First-principles data

Q: What does SCAN give for CrWSb<sub>4</sub> (space group I422, tetragonal)?
A: The density of states N(E) averaged over approximately E<sub>F</sub> ± 0.4 eV is 0.587 states/eV per atom, the spin polarisation of the electronic states near the Fermi level is 2.65 % and the max. atomic spin moment m<sub>s</sub> is 3.284 μ_B.

Task: estimate the SCAN+rVV10 result for ZrNb<sub>2</sub>N<sub>3</sub> (space group R32, rhombohedral).
Answer: density of states N(E) averaged over approximately E<sub>F</sub> ± 0.4 eV 0.328 states/eV per atom

Q: What does DFT (r2SCAN) give for Mg<sub>3</sub>WN<sub>3</sub> (space group Cmcm, orthorhombic)?
A: The density of states N(E) averaged over approximately E<sub>F</sub> ± 0.4 eV is 0.072 states/eV per atom.

Q: What does DFT-PBEsol give for HfZr2Nb6Mo3 (space group Cmmm)?
A: The density of states N(E) averaged over approximately E<sub>F</sub> ± 0.4 eV is 1.163 states/eV per atom, the G<sub>VRH</sub> is 47.98 GPa, the polycrystalline Young's modulus (Hill) is 131.1 GPa, the highest Gamma-point phonon wavenumber of the calculated cell is 234.9 cm⁻¹, the mixing enthalpy with respect to P4/mmm HfNb<sub>2</sub>Mo and P4/mmm ZrNb<sub>2</sub>Mo is 0.714 meV/atom and the Poisson's ratio (Hill) is 0.366.

Task: estimate the DFT-PBEsol result for SnCd<sub>5</sub>S<sub>2</sub>Te<sub>4</sub> (space group Cm, monoclinic) (in the unit cell of SnGe<sub>5</sub>S<sub>2</sub>Te<sub>4</sub>).
Answer: density of states N(E) averaged over approximately E<sub>F</sub> ± 0.4 eV 0.220 states/eV per atom

Task: estimate the SOGGA result for RuWO<sub>4</sub> (space group I4<sub>1</sub>md, tetragonal).
Answer: density of states N(E) averaged over approximately E<sub>F</sub> ± 0.4 eV 0.221 states/eV per atom

Q: What does DFT-PBEsol give for PdCd<sub>2</sub>Ga (space group Fmmm, orthorhombic) (in the unit cell of PdAu<sub>2</sub>Ga)?
A: The density of states N(E) averaged over approximately E<sub>F</sub> ± 0.4 eV is 0.319 states/eV per atom and the highest Gamma-point phonon wavenumber of the calculated cell is 220.6 cm⁻¹.

Task: estimate the vdW-DF-cx result for Sc<sub>2</sub>NbSiO<sub>7</sub> (space group Cm, monoclinic) (remark: doubtful: a missing or small moment may come from starting with too little spin, or none).
Answer: density of states N(E) averaged over approximately E<sub>F</sub> ± 0.4 eV 0.380 states/eV per atom

Q: What does SG4 give for W2Al (space group I4/mmm) (remark: doubtful: the average over energy may be far from the value at the Fermi level itself, and can even change the other way)?
A: The density of states N(E) averaged over approximately E<sub>F</sub> ± 0.4 eV is 0.631 states/eV per atom.

Q: What does DFT-PBEsol give for MgCd<sub>2</sub>Sc<sub>6</sub>In<sub>3</sub> (space group C2/m, monoclinic)?
A: The density of states N(E) averaged over approximately E<sub>F</sub> ± 0.4 eV is 0.797 states/eV per atom, the G<sub>VRH</sub> is 33.94 GPa, the polycrystalline Young's modulus (Hill) is 88.06 GPa, the highest Gamma-point phonon wavenumber of the calculated cell is 292.1 cm⁻¹, the Poisson's ratio (Hill) is 0.297 and the polycrystalline longitudinal sound velocity is 4.604 km s⁻¹.

Task: estimate the DFT-PBEsol result for Hf<sub>2</sub>ZrPt<sub>3</sub>Zn<sub>3</sub> (space group Amm2, orthorhombic).
Answer: density of states N(E) averaged over approximately E<sub>F</sub> ± 0.4 eV 0.597 states/eV per atom, highest Gamma-point phonon wavenumber of the calculated cell 213.0 cm⁻¹ and mixing enthalpy with respect to P-62m ZrPtZn and P-62m HfPtZn -0.184 meV/atom

Task: estimate the DFT (LDA) result for AgCuAl<sub>4</sub> (space group P4/mmm, tetragonal).
Answer: density of states N(E) averaged over approximately E<sub>F</sub> ± 0.4 eV 0.275 states/eV per atom

Task: estimate the DFT (r2SCAN) result for Sc<sub>2</sub>Pt<sub>2</sub>Zn (space group C2/m, monoclinic).
Answer: density of states N(E) averaged over approximately E<sub>F</sub> ± 0.4 eV 0.589 states/eV per atom and highest Gamma-point phonon wavenumber of the calculated cell 269.3 cm⁻¹

Q: What does DFT (r2SCAN) give for Zr<sub>3</sub>TiPd<sub>2</sub> (space group Amm2, orthorhombic)?
A: The density of states N(E) averaged over approximately E<sub>F</sub> ± 0.4 eV is 0.704 states/eV per atom, the highest Gamma-point phonon wavenumber of the calculated cell is 245.2 cm⁻¹ and the mixing enthalpy with respect to I4/mmm Zr<sub>2</sub>Pd and I4/mmm Ti<sub>2</sub>Pd is 27.32 meV/atom.

Task: estimate the DFT (LDA) result for Nb2CoIr (space group P4/mmm).
Answer: density of states N(E) averaged over approximately E<sub>F</sub> ± 0.4 eV 0.951 states/eV per atom and highest Gamma-point phonon wavenumber of the calculated cell 287.0 cm⁻¹

Q: What does rVV10 give for bunsenite (NiO) (remark: not the ground state)?
A: The density of states N(E) averaged over approximately E<sub>F</sub> ± 0.4 eV is 0.480 states/eV per atom, the spin polarisation of the electronic states near the Fermi level is -6.24 %, the highest Gamma-point phonon wavenumber of the calculated cell is 364.9 cm⁻¹ and the max. atomic spin moment m<sub>s</sub> is 1.516 μ_B.
As measured, it has an ordered moment of 1.8 μB (rock salt, for Ni, approximate).

Task: estimate the DFT-PBEsol result for VMo<sub>3</sub> (space group Immm, orthorhombic).
Answer: density of states N(E) averaged over approximately E<sub>F</sub> ± 0.4 eV 0.558 states/eV per atom

Task: estimate the hybrid DFT (HSE06) result for Li<sub>2</sub>Cu<sub>3</sub>Ni<sub>3</sub> (space group Fmmm, orthorhombic).
Answer: density of states N(E) averaged over approximately E<sub>F</sub> ± 0.4 eV 0.363 states/eV per atom and highest Gamma-point phonon wavenumber of the calculated cell 441.2 cm⁻¹

Q: What does DFT-PBEsol give for Sc3Cu2In (space group P4/mmm)?
A: The density of states N(E) averaged over approximately E<sub>F</sub> ± 0.4 eV is 0.857 states/eV per atom and the highest Gamma-point phonon wavenumber of the calculated cell is 240.6 cm⁻¹.

Q: What does r2SCAN+rVV10 give for MgMoSe<sub>4</sub> (space group C2/c, monoclinic)?
A: The density of states N(E) averaged over approximately E<sub>F</sub> ± 0.4 eV is 0.336 states/eV per atom and the highest Gamma-point phonon wavenumber of the calculated cell is 332.9 cm⁻¹.

Q: What does DFT-PBEsol give for BaRh2Cd (space group R-3m) (remark: doubtful: it relaxed to a cell whose proportions differ from the given one's by over 8%)?
A: The density of states N(E) averaged over approximately E<sub>F</sub> ± 0.4 eV is 0.788 states/eV per atom and the highest Gamma-point phonon wavenumber of the calculated cell is 217.9 cm⁻¹.

Q: What does DFT-PBEsol give for PdCd2 (space group I4/mcm)?
A: The density of states N(E) averaged over approximately E<sub>F</sub> ± 0.4 eV is 0.301 states/eV per atom, the G<sub>VRH</sub> is 18.77 GPa, the polycrystalline Young's modulus (Hill) is 51.57 GPa, the second-order elastic constant C<sub>11</sub> is 84.48 GPa, the second-order elastic constant C<sub>12</sub> is 79.63 GPa and the second-order elastic constant C<sub>13</sub> is 43.40 GPa.

Q: What does DFT-PBEsol give for Nb<sub>10</sub>CoRh (space group C2/m, monoclinic) (under biaxial strain of +3% in the (100) plane, other dimensions fixed)?
A: The density of states N(E) averaged over approximately E<sub>F</sub> ± 0.4 eV is 1.020 states/eV per atom, the strain-induced change in total energy is 38.43 meV/atom and the mean in-plane stress σ<sub>∥</sub> (positive = tensile) is 11.58 GPa.

Q: What does DFT (r2SCAN) give for CdSiAsN (space group I2<sub>1</sub>2<sub>1</sub>2<sub>1</sub>, orthorhombic)?
A: The density of states N(E) averaged over approximately E<sub>F</sub> ± 0.4 eV is 0.051 states/eV per atom.